rev-vdW-DF2 gives the neutral tellurium vacancy (site 1 of 4) in trigonal GeSb₄Te₇ (36-atom simulation cell, with respect to the elemental phases) (remark: doubtful) an energy of formation of 1.6 eV.

PBE+D3(BJ) predicts that a sheet of BiSb3S3Te3 (Cm) (1 layer) (remark: doubtful) has an ionization potential of 5.2 eV.

PBEsol gives NbTa3O8 (C2/m) a near-Fermi-level density of states (DOS, window half-width ≈ 0.4 eV) of 0.412 states/eV per atom.

In experiments on PbTe (Fm-3m), the electron affinity is 4.6 eV. PBEsol predicts that the (001) surface of rock-salt PbTe (Fm-3m) (16.1 Å film) has a CBM depth below vacuum of 3.8 eV.

r2SCAN0 predicts that Sc4InAl3N8 (P2/m) has a calculated VBM–CBM gap of 3.0 eV.

PBEsol gives I substituting for Se (site 1 of 3) in a sheet of As2Se3 (8.33% I) a calculated maximum gap around the Fermi energy of 0.515 eV and a calculated HOMO-LUMO gap of 0.000 eV.

revPBE+D3(BJ) gives Sb substituting for Se (site 2 of 2) in Sr2SeS (P4/nmm) (25% Sb) (remark: doubtful) a total spin moment per cell of 0.444 μB and a largest local spin magnetic moment μ_spin of 0.349 μB.

rev-vdW-DF2 predicts that GeBiSbTe₄ (R3m, rhombohedral) has a volume per atom of 32 Å³/atom.

PBE predicts that the (11-20) surface of sudburyite (PdSb) (P63/mmc) (12.3 Å film) has a near-Fermi-level density of states (DOS, window half-width ≈ 0.2 eV) of 0.520 states/eV per atom.

MACE-MPA-0 (machine-learned potential) gives the (100) face of Fe₃Co₂Ni (Cmmm, orthorhombic) (3.9 Å thick) a surface energy per unit area of 2.1 J/m2.

LDA gives selenium incorporated on the phosphorus sublattice (site 1 of 4) in Cu₄SnP₁₀ (R3m, rhombohedral) (sublattice concentration 1/20) a calculated maximum gap around the Fermi energy of 0.225 eV and a calculated HOMO-LUMO gap of 0.000 eV.

r2SCAN predicts that the (100) face of YTiSi (P4/nmm, tetragonal) (10.1 Å thick) (remark: doubtful) has a magnetization M of 0.3 μB per atom.